Relaxed structures from a DFT study of hexafluoroacetylacetone (enol) adsorbed on GaN(0001), with OH on three in four of the top Ga atoms and H2O on the rest

They can include metastable forms and reference structures, such as a clean host or a free molecule. Learned potentials proposed many of the starting structures, and made any amorphous part.

A slab (C5F6Ga48H26N48O14), relaxed in r2SCAN+rVV10 with the first 57 atoms held:
147
Lattice="11.0056 0 0 -5.5028 9.5311 0 0 0 33" pbc="T T F"
H 1.828 0.011 5
H -0.904 1.588 5.001
H 1.827 3.166 5.001
H 7.331 3.188 5
H 4.599 4.765 5.001
H 7.33 6.343 5
H 1.828 6.365 5.001
H -0.904 7.942 5.001
H 1.827 9.52 5.001
N 7.339 0.003 6.021
N 4.586 1.588 5.954
N 10.085 1.588 6.021
N 1.836 3.18 6.021
N 7.339 3.174 6.02
N -0.917 4.766 5.954
N 4.582 4.765 6.021
N -3.667 6.357 6.02
N 1.836 6.351 6.021
N -0.921 7.942 6.021
N 4.586 7.942 5.954
N -3.667 9.528 6.02
Ga 3.708 0.068 6.604
Ga 0.917 1.588 6.64
Ga 6.341 1.589 6.604
Ga 3.708 3.109 6.604
Ga -1.795 3.245 6.604
Ga 0.839 4.766 6.604
Ga 6.42 4.765 6.64
Ga -1.795 6.286 6.604
Ga 3.708 6.422 6.604
Ga 0.917 7.942 6.64
Ga 6.342 7.943 6.604
Ga 3.708 9.463 6.603
N 3.668 0 8.56
N 9.171 0 8.56
N 0.917 1.589 8.56
N 6.42 1.589 8.56
N -1.834 3.177 8.56
N 3.668 3.177 8.56
N 0.917 4.766 8.56
N 6.42 4.766 8.56
N -1.834 6.354 8.56
N 3.668 6.354 8.56
N -4.586 7.943 8.56
N 0.917 7.943 8.56
Ga 1.834 0 9.198
Ga 7.337 0 9.198
Ga -0.917 1.589 9.198
Ga 4.586 1.589 9.198
Ga 1.834 3.177 9.198
Ga 7.337 3.177 9.198
Ga -0.917 4.766 9.198
Ga 4.586 4.766 9.198
Ga -3.668 6.354 9.198
Ga 1.834 6.354 9.198
Ga -0.917 7.943 9.198
Ga 4.586 7.943 9.198
N -0.907 1.597 11.127
N 1.833 3.175 11.142
N 7.336 3.164 11.14
N -0.914 4.77 11.137
N 4.583 4.769 11.137
N 7.333 6.341 11.127
N 1.826 6.359 11.147
N 4.586 7.952 11.132
N -3.66 9.526 11.135
N 7.326 0.001 11.155
N 4.589 1.589 11.16
N -0.911 7.944 11.154
Ga 3.669 0.001 11.808
Ga 9.173 0.019 11.768
Ga 0.922 1.576 11.784
Ga 6.418 1.591 11.834
Ga -1.831 3.182 11.781
Ga 3.668 3.179 11.786
Ga 0.914 4.764 11.792
Ga 6.423 4.752 11.778
Ga -1.844 6.349 11.78
Ga 3.666 6.367 11.767
Ga -4.58 7.935 11.767
Ga 0.919 7.943 11.822
N 9.19 0.035 13.694
N 0.939 1.564 13.713
N -1.824 3.186 13.706
N 3.665 3.197 13.741
N 6.413 4.737 13.703
N 0.917 4.756 13.746
N -1.863 6.344 13.715
N 3.673 6.386 13.709
N 6.424 7.925 13.695
N 6.42 1.59 13.813
N 0.92 7.935 13.796
N -1.834 9.529 13.768
Ga 1.828 3.16 14.319
Ga 4.595 4.786 14.292
Ga -0.939 7.921 14.33
Ga 4.599 7.977 14.274
Ga 7.382 0.003 14.408
Ga -0.897 1.617 14.369
Ga 4.578 1.6 14.427
Ga 7.37 3.188 14.416
Ga -0.927 4.759 14.369
Ga 1.854 6.334 14.403
Ga 7.305 6.337 14.371
Ga -3.678 9.507 14.396
O 4.166 1.707 16.202
O -0.565 1.828 16.157
O 1.895 2.885 16.227
O 7.734 3.523 16.176
O -0.821 5.072 16.195
O 4.607 5.079 16.198
O 2.222 6.119 16.19
O 6.961 6.253 16.184
O -1.161 7.593 16.194
O 4.642 8.239 16.186
O -3.994 9.344 16.205
O 2.347 9.52 16.175
H 2.75 2.358 16.432
H 3.734 5.541 16.421
H 5.416 5.659 16.387
H -1.08 6.581 16.357
H 5.506 8.745 16.383
H 3.822 8.777 16.417
H 1.067 2.385 16.478
H 7.349 5.408 16.483
H -1.467 4.505 16.645
H -3.413 8.68 16.601
H 9.647 2.073 16.651
H 1.506 5.714 16.696
H 7.173 3.077 16.846
H 1.6 9.438 16.792
H 4.862 1.651 16.881
H -0.654 8.125 16.918
O 0.074 9.051 17.755
O 6.332 2.13 17.969
C 6.847 1.713 19.019
F 9.035 2.583 18.965
F 0.897 6.663 18.983
C 0.472 8.985 18.951
C 6.64 0.461 19.633
F 7.466 3.938 19.594
F -1.08 7.322 19.567
C 0.225 7.635 19.634
C 7.874 2.668 19.661
H 7.037 0.273 20.618
F 8.15 2.384 20.938
F 0.597 7.603 20.915

A slab (C5F6Ga48H26N48O14), relaxed in r2SCAN+rVV10 with the first 57 atoms held:
147
Lattice="11.0056 0 0 -5.5028 9.5311 0 0 0 33" pbc="T T F"
H 1.828 0.011 5
H -0.904 1.588 5.001
H 1.827 3.166 5.001
H 7.331 3.188 5
H 4.599 4.765 5.001
H 7.33 6.343 5
H 1.828 6.365 5.001
H -0.904 7.942 5.001
H 1.827 9.52 5.001
N 7.339 0.003 6.021
N 4.586 1.588 5.954
N 10.085 1.588 6.021
N 1.836 3.18 6.021
N 7.339 3.174 6.02
N -0.917 4.766 5.954
N 4.582 4.765 6.021
N -3.667 6.357 6.02
N 1.836 6.351 6.021
N -0.921 7.942 6.021
N 4.586 7.942 5.954
N -3.667 9.528 6.02
Ga 3.708 0.068 6.604
Ga 0.917 1.588 6.64
Ga 6.341 1.589 6.604
Ga 3.708 3.109 6.604
Ga -1.795 3.245 6.604
Ga 0.839 4.766 6.604
Ga 6.42 4.765 6.64
Ga -1.795 6.286 6.604
Ga 3.708 6.422 6.604
Ga 0.917 7.942 6.64
Ga 6.342 7.943 6.604
Ga 3.708 9.463 6.603
N 3.668 0 8.56
N 9.171 0 8.56
N 0.917 1.589 8.56
N 6.42 1.589 8.56
N -1.834 3.177 8.56
N 3.668 3.177 8.56
N 0.917 4.766 8.56
N 6.42 4.766 8.56
N -1.834 6.354 8.56
N 3.668 6.354 8.56
N -4.586 7.943 8.56
N 0.917 7.943 8.56
Ga 1.834 0 9.198
Ga 7.337 0 9.198
Ga -0.917 1.589 9.198
Ga 4.586 1.589 9.198
Ga 1.834 3.177 9.198
Ga 7.337 3.177 9.198
Ga -0.917 4.766 9.198
Ga 4.586 4.766 9.198
Ga -3.668 6.354 9.198
Ga 1.834 6.354 9.198
Ga -0.917 7.943 9.198
Ga 4.586 7.943 9.198
N -0.91 1.601 11.131
N 1.832 3.175 11.143
N 7.333 3.162 11.139
N -0.914 4.771 11.14
N 4.588 4.769 11.134
N 7.335 6.343 11.13
N 1.828 6.355 11.145
N 4.587 7.955 11.133
N -3.663 9.528 11.138
N 4.585 1.59 11.155
N -0.911 7.947 11.154
N 1.827 9.526 11.151
Ga 3.666 0.004 11.802
Ga 9.173 0.02 11.774
Ga 0.918 1.579 11.787
Ga 6.417 1.582 11.82
Ga -1.837 3.185 11.787
Ga 3.668 3.184 11.783
Ga 0.914 4.764 11.798
Ga 6.426 4.751 11.781
Ga -1.841 6.352 11.781
Ga 3.67 6.365 11.764
Ga -4.581 7.934 11.771
Ga 0.923 7.938 11.818
N 9.188 0.039 13.705
N 0.932 1.57 13.72
N -1.841 3.197 13.716
N 3.666 3.208 13.736
N 6.424 4.736 13.708
N -1.853 6.356 13.719
N 3.681 6.381 13.696
N 6.423 7.921 13.704
N 3.663 0.003 13.766
N 6.41 1.568 13.783
N 0.917 4.756 13.755
N 0.925 7.926 13.788
Ga 1.829 3.164 14.322
Ga 4.605 4.791 14.298
Ga -0.93 7.934 14.315
Ga 4.593 7.971 14.278
Ga -0.904 1.629 14.377
Ga 4.572 1.61 14.401
Ga 7.348 3.165 14.412
Ga -0.931 4.768 14.375
Ga 1.864 6.335 14.415
Ga 7.32 6.334 14.369
Ga -3.685 9.51 14.392
Ga 1.872 9.528 14.404
O 2.368 6.101 16.15
O -0.643 1.933 16.164
O 4.259 1.886 16.186
O 1.932 2.885 16.228
O 7.571 3.235 16.215
O 4.677 5.082 16.194
O -0.977 5.207 16.164
O 7.037 6.291 16.193
O -1.12 7.723 16.208
O 4.642 8.248 16.191
O -3.983 9.393 16.209
O 2.305 9.409 16.18
H 2.834 2.407 16.407
H 3.802 5.569 16.414
H 5.501 5.629 16.392
H -1.015 6.724 16.413
H 3.792 8.741 16.424
H 5.472 8.792 16.391
H 1.161 2.338 16.511
H 9.522 2.191 16.573
H 7.579 5.58 16.571
H -3.477 8.659 16.587
H 6.811 2.917 16.717
H 4.611 1.238 16.83
H -0.581 4.592 16.79
H 1.566 9.325 16.8
H 1.734 6.227 16.881
H -0.621 8.266 16.891
O -0.114 9.516 17.745
O 0.706 6.869 18.125
F 6.338 2.355 18.868
C 5.774 0.064 18.953
C 1.106 7.32 19.205
F 3.074 6.027 19.323
F 4.306 1.849 19.433
C 5.585 1.464 19.552
C 0.865 8.613 19.723
C 1.977 6.351 20.033
F 1.306 5.219 20.283
H 1.197 8.857 20.719
F 5.927 1.551 20.839
F 2.383 6.857 21.205
